gaseous BBr3(CO), name: tribromo(carbonyl)boron / ωB97X-D3(BJ) / zero-point energy: 0.398 eV / min. harmonic vib. freq.: 81 cm^-1 / highest normal-mode frequency (harmonic): 2309 cm^-1
amorphous InGaZnO4, Zn atom (bonded to 5 O; to 4 O without the defect; 3.41 Å from the defect) at an O vacancy (charge +2; the missing O was bonded to 2 In and 2 Zn; nearest metals Zn at 2.2 Å, In at 2.3 Å, In at 2.4 Å, Zn at 2.5 Å and Zn at 3.4 Å) / LAK on r2SCAN geometries (remark: such values missed their lab check; a learned potential made the glass) / zinc-67 quadrupolar coupling C_Q: -24.9 MHz
low-cristobalite SiO2(101) carrying 4.9 single silanol (≡Si–OH) sites per nm², etch step (*O)3Ti(OH) + HF(g) → (*O)3TiF + H2O(g) (HF replacing OH; Ti in place of the reacting Si atom), cell area 1.63 nm² / HSE06-D3(BJ)//r2SCAN+rVV10 / calculated pre-reaction bandgap of the thin slab with surface states: 6.40 eV / pre-reaction highest occupied energy level of the slab with respect to vacuum: -9.17 eV / lowest unoccupied orbital energy of the initial slab on the absolute vacuum scale: -2.77 eV / calculated E_LUMO − E_HOMO of the reacted thin slab (surface states counted, any gas product removed): 6.38 eV / highest occupied orbital energy ε_HOMO of the slab relative to E_vac (post-step, any volatile product removed): -9.15 eV / lowest unoccupied orbital energy ε_LUMO of the slab relative to E_vac (post-step, any volatile product removed): -2.77 eV
diffusion of the O vacancy along the Σ13 (510)[001] symmetric tilt grain boundary in rock-salt MgO, q = 0 / PBEsol (remark: not checked against measurements; not relaxed in its magnetic state) / barrier height for diffusive migration along [001]: 2.89 eV / barrier height for diffusive migration along [1-50]: 3.28 eV / migration barrier along the easiest direction, referenced to bulk: -1.36 eV / migration barrier in the easiest direction minus the bulk's, plus the segregation energy: -2.01 eV
pseudomorphic Nb on Ru(0001), 3 monolayers / r2SCAN+rVV10 / workfunction: 5.32 eV / shortest adlayer–Ru(substrate) interatomic distance, first adlayer: 2.83 angstrom / first-layer Bader charge per atom: 0.30 e / absolute value of the Hirshfeld-projected spin moment per atom, top layer: 0.00 Bohr magnetons / Ed − EF of the surface layer: 0.84 eV
polar orthorhombic (Pca21) HfO2 with Er on 18.8% of the cation sites and compensating vacancies on 4.69% of the O sites, stress-free, one quasi-random Hf26Er6O61 cell / r2SCAN+rVV10 (remark: the polar phase is strongly distorted) / crystal volume per cation-sublattice site: 33.86 Å3 / mean polar off-site displacement of the anion sublattice from fluorite: 0.166 angstrom
Hf(OEt)4 adsorbed on 4H-SiC(0001), with one OH on each top Si atom, non-dissociative adsorption, θ = 0.56 nm⁻² / HSE06-D3//r2SCAN+rVV10 (remark: not checked against measurements; an idealized termination; counts from the monomer, though the vapour can be largely dimers; at best metastable, as a reacted form is lower in r2SCAN+rVV10) / binding energy to the surface (negative if bound): -1.22 eV
Ti2GeC MAX phase, DFT-r2SCAN optimised crystal structure / r2SCAN + Boltzmann transport with a constant mean free path (remark: this method missed its lab check; a component's sign depends on the scattering that is assumed) / ordinary Hall coefficient for B ∥ a and ωcτ ≪ 1 at 295 K (RH < 0 for electrons): -1.61 ×10⁻¹⁰ m³/C / RH (ordinary, B → 0, B ∥ c, T = 295 K, negative if electron-like): -2.02 ×10⁻¹⁰ m³/C / direction-averaged initial slope dρ_H/dB of the ordinary Hall resistivity at 295 K (negative if electron-like): -1.75 ×10⁻¹⁰ m³/C
[CrF5(H2O)]²⁻ anion in water, octahedral coordination, spin quartet / ωB97M-V/SMD//B3LYP-D4 with no outer waters / lowest Cr–F Wiberg bond index: 0.40 / maximum Cr–F Wiberg bond index: 0.45 / Wiberg bond index (WBI) of the Cr–water bond: 0.23
the reaction CH3C(C)CH3* → CH3C(C)CH2* + H* on W(110) / harmonic transition-state theory on rev-vdW-DF2 (remark: this method missed its lab check on barriers) / log10 k_fwd (s⁻¹) at 200 °C: 8.7 / log10 k_fwd (s⁻¹) at 300 °C: 9.3 / log10 k_fwd (s⁻¹) at 400 °C: 9.8 / log10 kb (s⁻¹ per site, unit coverages) at 300 °C: 3.0
gas-phase ion-pair formation e⁻ + GaPhCl2 → GaPhCl⁺ + Cl⁻ + e⁻ / B2GP-PLYP-D3(BJ)//ωB97X-D3(BJ) (remark: not checked against measurements) / thermodynamic energy threshold E_thr at 0 K: 7.63 eV
dissociation of TiF(OH)2⁺ into TiF(OH)⁺ and OH in the gas phase / ωB97M-V//ωB97X-D3(BJ) (remark: not checked against measurements) / E_diss at 0 K: 4.30 eV
first transition state in the aqueous cleavage of the Si-O bond of Si(NH2)2(OH)-OSiH3 (a cluster model of silicon oxynitride) by OH⁻, 3 further explicit waters, etchant at 1 mol/L, associative path; at this point: Si-O forms and H transfer / ωB97M-V/SMD//B3LYP-D4 / Wiberg bond index (WBI) for the Si-O bond to the departing group: 0.58 / IAO partial charge of the central Si: 1.78 e / q_IAO(leaving O): -1.04 e / Wiberg bond order of the Si–O bond being formed: 0.30
anatase titania, point defect Br(O) / HSE06 (remark: the host's gap is unsure; this method missed its lab check) / (5+/3+) thermodynamic transition level above the valence band edge: 1.39 eV / (5+/3+) thermodynamic transition level below the conduction band edge: 2.30 eV / (3+/+) thermodynamic transition level above the valence band edge: 1.65 eV / (3+/+) thermodynamic transition level below the conduction band edge: 2.03 eV
otherwise H-passivated Si(001)-2×1 surface, reaction Si2H6(g) → SiH3* + SiH3* (dissociative adsorption; SiH3 goes to the P atom and SiH3 to the Si atom) at the two atoms of one dimer (bare Si and bare P), 2.36 nm² supercell / HSE06-D3(BJ)//r2SCAN+rVV10 (remark: not checked against measurements) / ΔE_ads before reaction (negative if bound): -0.62 eV
clean TiN(100) surface, C atom (bonded to H and 2 O) of intact adsorbed HCOOH, adsorbed at an areal density of 0.86/nm² / PBEsol ΔSCF on r2SCAN+rVV10 geometries (remark: not checked against measurements; at best metastable, as a reacted form is lower) / EB(C 1s) + φ(adsorbate-free surface) − EB(C 1s of gaseous HCOOH, site bonded to H and 2 O): -5.25 eV
a shorted capacitor of tetragonal (P4mm) KNbO3 (001) between Rh-ended RhAl(001) electrodes, 17 cation planes thick, ending in KO, CsCl-type RhAl strained to fit the film, abrupt single-domain model, at the interface that the polarization points away from / r2SCAN+rVV10 (remark: not checked against measurements; the electrode is strained by up to 5.6%) / surface density of contacts between the film's O and the electrode's Rh: 6.3 per nm² / minimum distance between O in the film and Rh in the electrode: 2.00 angstrom / average contact length d_avg from oxygen in the film to rhodium in the electrode: 2.00 angstrom / surface density of contacts between the film's K and the electrode's Rh: 31.7 per nm² / minimum distance between K in the film and Rh in the electrode: 2.60 angstrom / average contact length d_avg from potassium in the film to rhodium in the electrode: 3.46 angstrom
amorphous InGaZnO_x (In/Ga/Zn molar ratio 1/1/4), O atom (of a hydroxyl; neighbours Ga at 1.88 Å (which has 4 O), Zn at 2.05 Å (5 O), Zn at 2.24 Å (5 O); H at 1.010 Å; 1.01 Å from the defect) at interstitial H (charge +1; as a hydroxyl; nearest metals Zn at 2.3 Å, Ga at 2.4 Å, Ga at 2.7 Å, Zn at 2.8 Å and Zn at 3.2 Å) / r2SCAN with a full core hole (remark: such values missed their lab check; a learned potential made the glass; includes a lasting rearrangement of the glass) / defect-induced shift of the same atom's O K-edge onset: 1.78 eV / O K-edge XAS spectral centroid relative to that of the same atom in the absence of the defect: 1.07 eV
a-Ta2O5 with a surface OH coverage of 4.7 per nm², reaction Ru(C6H6)(chd) → Ru(C6H6)* + chd (Ru(C6H6)(chd) = (benzene)(1,3-cyclohexadiene)ruthenium), surface cell area 1.27 nm² / ωB97M-V//r2SCAN+rVV10 (remark: r2SCAN+rVV10 missed its lab check on barriers; a lower path may exist; one patch of a glass that a learned potential made; the saddle may be that of another motion; the slab has a lower form) / reaction barrier from the adsorbed state: 2.45 eV / ETS relative to the separated reactants: 1.08 eV
hafnium zirconate (HfZrO4) [Cmmm], point defect W(Zr) / r2SCAN / dNN(W–O) at q = +2: 1.92 angstrom / W displacement from the ideal lattice site, charge state +2: 0.01 angstrom / dNN(W–O) at q = 0: 2.03 angstrom / W displacement from the ideal lattice site, charge state 0: 0.00 angstrom / dNN(W–O) at q = -1: 2.12 angstrom / W displacement from the ideal lattice site, charge state -1: 0.00 angstrom
clean (0001) surface of cobalt, O atom (in CO; bonded to C) of reacted W(CO)6 (split into C5O5W (on Co) and CO (on Co)), adsorbed at an areal density of 1.19/nm² / RPBE ΔSCF on r2SCAN+rVV10 geometries (remark: its lab check passed, but had no case like this; other products may be lower) / O 1s core-level binding energy (CLBE, Fermi-level reference, aligned to one measured peak): 531.88 eV
perovskite SrTiO3 with 1 La for Sr and 1 Na for Sr in 8 formula units, lowest arrangement found, stress-free, space group C2, pseudocubic axes a ≤ b ≤ c / PBEsol (remark: the same calculation in r2SCAN+rVV10 missed its lab check; functionals disagree on whether it's polar; the cell is polar, so this may be a frozen ferroelectric's response; omits the quantum motion that keeps real SrTiO3 non-polar) / wavenumber of the soft transverse optical phonon polarised along a: 33 cm^-1 / soft-mode frequency along the b axis: 33 cm^-1 / soft-mode frequency (E ∥ c): 33 cm^-1 / proportion of the ionic dielectric response along a arising from the soft phonon: 0.20 / soft-mode fraction of the ionic dielectric constant along b: 0.20 / c-axis soft-mode contribution normalized to the c-axis ionic dielectric constant: 0.65
hydroxylated monoclinic HfO2(-111), with 2.3 terminal OH and 2.3 bridging OH per nm², band of the Zn-O stretch of O bonded to two Hf and Zn (mixed with the motion of the slab's own bonds; 2 modes per cell) at the reacting site after the step O-H* + ZnEt2 → O-ZnEt* + C2H6, 1.3 nm² cell / PBEsol (remark: not checked against measurements; the product may have lower forms; less sure, as it couples to atoms that were held) / IIR per cell (E ⊥ surface): 66 km/mol
bulk SiGe (F-43m) in which 3.12% of the silicon sites are occupied by lead (impurity density 7.3×10²⁰ cm⁻³), chemically ordered alloy, periodic neutral impurities, r2SCAN lattice of the undoped host, spin-orbit coupling neglected / TASK on r2SCAN geometries (remark: the same calculation in HSE06 missed its lab check) / calculated ΔEg on doping (host-like band edges): -0.077 eV